Calculated properties

crystal	case	functional	remark	ΔE_pot(t = 362.4 fs) [eV]
pristine Pt(111)	one impact of a neutral 6.8 eV Xe atom, incident at 45° from the normal, on a line that passes 0.88 Å from Pt at the top and 1.29 Å from Pt at the top, slab at 0 K, depths below the host's highest atom, negative above it	r2SCAN molecular dynamics	one trajectory, not a mean	1.22